Calculated properties

Task: estimate the ωB97M-V//ωB97X-D3(BJ) result for the gas-phase dissociative electron attachment e⁻ + C3H8 → iPr + H⁻ (parent molecule: propane) (remark: not checked against measurements).
Answer: thermochemical threshold energy at 0 K 3.37 eV

Q: What does r²SCAN-D4//ωB97X-D3(BJ) give for the gas-phase ion-pair formation e⁻ + GeMe3(vinyl) → GeMe3⁺ + C2H3⁻ + e⁻ (remark: not checked against measurements)?
A: The thermochemical threshold energy at 0 K is 9.40 eV.

Task: estimate the ωB97M-V//ωB97X-D3(BJ) result for dissociative electron attachment to gas-phase SeI4 yielding I⁻ and SeI3 (remark: not checked against measurements).
Answer: thermochemical threshold energy at 0 K -2.49 eV

Q: What does ωB97M-V//ωB97X-D3(BJ) give for the gas-phase dissociative electron attachment e⁻ + nPrCOOH → CH2C(O)OH⁻ + C2H5 (parent molecule: butyric acid) (remark: not checked against measurements)?
A: The thermochemical threshold energy at 0 K is 1.87 eV.

Task: estimate the PBE0-D3(BJ)//ωB97X-D3(BJ) result for the gas-phase dissociative ionization e⁻ + InMePh → InPh⁺ + CH3 + 2 e⁻ (remark: not checked against measurements).
Answer: thermochemical threshold energy at 0 K 8.27 eV

Q: What does PBE0-D3(BJ)//ωB97X-D3(BJ) give for the gas-phase ion-pair formation e⁻ + GePhCl3 → GePhCl2⁺ + Cl⁻ + e⁻ (remark: not checked against measurements)?
A: The thermochemical threshold energy at 0 K is 7.60 eV.

Task: estimate the CCSD(T)//ωB97X-D3(BJ) result for the gas-phase ion-pair dissociation e⁻ + SiHFClBr → SiFClBr⁺ + H⁻ + e⁻ (remark: not checked against measurements).
Answer: thermochemical threshold energy at 0 K 11.26 eV

Q: What does r²SCAN-D4//ωB97X-D3(BJ) give for the gas-phase ion-pair formation e⁻ + Hf(OEt) → Hf⁺ + OEt⁻ + e⁻ (remark: not checked against measurements; an atom's spin-orbit lowering may be too small)?
A: The thermochemical threshold energy at 0 K is 10.15 eV.

Task: estimate the PBE0-D3(BJ)//ωB97X-D3(BJ) result for the gas-phase ion-pair formation e⁻ + SnMe2(NMe2) → SnMe2⁺ + NMe2⁻ + e⁻ (remark: not checked against measurements).
Answer: thermochemical threshold energy at 0 K 8.73 eV

Task: estimate the PBE0-D3(BJ)//ωB97X-D3(BJ) result for the gas-phase ion-pair formation e⁻ + Si(OMe)3(OEt) → Si(OMe)2(OEt)⁺ + OCH3⁻ + e⁻ (remark: not checked against measurements).
Answer: thermochemical threshold energy at 0 K 9.71 eV

Task: estimate the ωB97M-V//ωB97X-D3(BJ) result for the gas-phase dissociative ionization e⁻ + SnH2(py) → SnH2 + pyridine⁺ + 2 e⁻ (py: pyridine) (remark: not checked against measurements).
Answer: thermochemical threshold energy at 0 K 10.03 eV

Task: estimate the r²SCAN-D4//ωB97X-D3(BJ) result for the gas-phase dissociative electron attachment e⁻ + Ta(OEt)4 → Ta(OEt)3 + OEt⁻ (remark: not checked against measurements).
Answer: thermochemical threshold energy at 0 K 2.41 eV

Task: estimate the CCSD(T)//ωB97X-D3(BJ) result for the gas-phase ion-pair formation e⁻ + SnH(NMe2) → Sn(NMe2)⁺ + H⁻ + e⁻ (remark: not checked against measurements).
Answer: thermochemical threshold energy at 0 K 8.31 eV

Task: estimate the PBE0-D3(BJ)//ωB97X-D3(BJ) result for the gas-phase dissociative ionization e⁻ + Sb(SiMe3) → Sb + SiMe3⁺ + 2 e⁻ (remark: not checked against measurements).
Answer: thermochemical threshold energy at 0 K 8.58 eV

Task: estimate the ωB97M-V//ωB97X-D3(BJ) result for the gas-phase dissociative ionization e⁻ + Ru(allyl)I(CO) → Ru(allyl)(CO) + I⁺ + 2 e⁻ (remark: not checked against measurements; includes a large, rough spin-orbit shift).
Answer: thermochemical threshold energy at 0 K 13.03 eV

Task: estimate the r²SCAN-D4//ωB97X-D3(BJ) result for the gas-phase electron-impact dissociative ionization PbBr2 + e⁻ → Br⁺ + PbBr + 2e⁻ (remark: not checked against measurements).
Answer: thermochemical threshold energy at 0 K 14.80 eV

Task: estimate the PBE0-D3(BJ)//ωB97X-D3(BJ) result for dissociative electron attachment to gas-phase SnCl producing Sn⁻ and Cl (remark: not checked against measurements).
Answer: thermochemical threshold energy at 0 K 2.64 eV

Task: estimate the PBE0-D3(BJ)//ωB97X-D3(BJ) result for the gas-phase dissociative ionization e⁻ + ScCl2(SMe) → ScCl(SMe) + Cl⁺ + 2 e⁻ (remark: not checked against measurements).
Answer: thermochemical threshold energy at 0 K 18.27 eV

Task: estimate the r²SCAN-D4//ωB97X-D3(BJ) result for the gas-phase dissociative electron attachment e⁻ + Ru(OMe) → Ru + OCH3⁻ (remark: not checked against measurements; an atom's spin-orbit lowering may be too small).
Answer: thermochemical threshold energy at 0 K 1.42 eV

Task: estimate the ωB97M-V//ωB97X-D3(BJ) result for the gas-phase dissociative electron attachment e⁻ + SiMe2F → SiMe2 + F⁻ (remark: not checked against measurements).
Answer: thermochemical threshold energy at 0 K 2.04 eV

Q: What does B2GP-PLYP-D3(BJ)//ωB97X-D3(BJ) give for dissociative electron attachment to gas-phase ClNO2 yielding O⁻ and ClNO (remark: not checked against measurements)?
A: The thermochemical threshold energy at 0 K is 1.59 eV.

Q: What does B2GP-PLYP-D3(BJ)//ωB97X-D3(BJ) give for dissociative electron ionisation of an isolated CrO2(OH)2 molecule into CrO2(OH)⁺, neutral OH and 2 outgoing electrons (remark: not checked against measurements)?
A: The thermochemical threshold energy at 0 K is 13.37 eV.

Task: estimate the B2GP-PLYP-D3(BJ)//ωB97X-D3(BJ) result for the gas-phase ion-pair formation e⁻ + SnMe(OH)3 → Sn(OH)3⁻ + CH3⁺ + e⁻ (remark: not checked against measurements).
Answer: thermochemical threshold energy at 0 K 9.64 eV

Q: What does B2GP-PLYP-D3(BJ)//ωB97X-D3(BJ) give for the gas-phase dissociative electron attachment e⁻ + Sb(vinyl)2 → Sb(vinyl)⁻ + C2H3 (remark: not checked against measurements)?
A: The thermochemical threshold energy at 0 K is 1.56 eV.

Q: What does ωB97M-V//ωB97X-D3(BJ) give for the process PtBr(g) + e⁻ → Pt⁺(g) + Br(g) + 2e⁻ (remark: not checked against measurements; includes a large, rough spin-orbit shift)?
A: The thermochemical threshold energy at 0 K is 11.56 eV.

Q: What does r²SCAN-D4//ωB97X-D3(BJ) give for the gas-phase dissociative electron attachment e⁻ + AsClBr → AsBr⁻ + Cl (remark: not checked against measurements)?
A: The thermochemical threshold energy at 0 K is 1.90 eV.

Task: estimate the CCSD(T)//ωB97X-D3(BJ) result for the fragmentation of an isolated CH2FCH2F molecule into CH2F⁻ and CH2F upon electron attachment (parent molecule: 1,2-difluoroethane) (remark: not checked against measurements).
Answer: thermochemical threshold energy at 0 K 3.73 eV

Task: estimate the r²SCAN-D4//ωB97X-D3(BJ) result for the gas-phase ion-pair formation e⁻ + AlMeCl → AlMe⁺ + Cl⁻ + e⁻ (remark: not checked against measurements).
Answer: thermochemical threshold energy at 0 K 7.93 eV

Task: estimate the r²SCAN-D4//ωB97X-D3(BJ) result for the gas-phase dissociative ionization e⁻ + (CF3)2C=CH2 → CF3C(CF2)CH2 + F⁺ + 2 e⁻ (parent molecule: hexafluoroisobutene).
Answer: thermochemical threshold energy at 0 K 22.13 eV

Task: estimate the ωB97M-V//ωB97X-D3(BJ) result for the gas-phase ion-pair formation e⁻ + YCl3(OH2) → YCl2(OH2)⁺ + Cl⁻ + e⁻ (remark: not checked against measurements).
Answer: thermochemical threshold energy at 0 K 7.69 eV

Task: estimate the r²SCAN-D4//ωB97X-D3(BJ) result for the gas-phase dissociative electron attachment e⁻ + SiMe2(OtBu) → SiMe2⁻ + OtBu (remark: not checked against measurements).
Answer: thermochemical threshold energy at 0 K 3.26 eV

Task: estimate the B2GP-PLYP-D3(BJ)//ωB97X-D3(BJ) result for the gas-phase dissociative ionization e⁻ + Ru(CO)4(CNMe) → Ru(CO)3(CNMe)⁺ + CO + 2 e⁻ (CNMe: methyl isocyanide) (remark: not checked against measurements).
Answer: thermochemical threshold energy at 0 K 8.42 eV